DFT results

DFT-r2SCAN gives V2AgAl (space group P4/nmm) an enthalpy of formation of -0.2 eV per atom.